Computed values

Li2ZrO3 (Cmmm), (010) surface, 19.0 Å film by LDA => IP 6.2 eV
Cd3 Pb4 S5 Te2 (P1, #1), neutral V<sub>Pb</sub> (site 2 of 4), 28 atoms per supercell, pure elements as reference by LDA (remark: doubtful: it includes the strain energy of another functional's geometry) => E<sub>form</sub> 1.9 eV